Calculated properties

Formula, System, Functional, Remark, ¹¹⁵In quadrupole coupling C_Q (eQV_zz/h) [MHz]
amorphous InGaZnO4 of low density (5.53 g/cm³), "In atom (bonded to 5 O; 2.87 Å from the defect) at an O vacancy holding one H (charge -1; as H on metal; the missing O was bonded to 2 In and 1 Ga; nearest metals In at 1.4 Å, In at 2.1 Å, Ga at 2.7 Å, Ga at 3.2 Å and Zn at 3.2 Å)", LAK on r2SCAN geometries, "such values missed their lab check, which had only other elements; a learned potential made the glass; it may ionize in a larger cell; metals trap two of the electrons, and in HSE06 such forms are almost never as stable as charge +1", -85